Computed values

In3GaP2Sb2 [Cm]
functional: rSCAN
calculated bandgap energy: 0.00 eV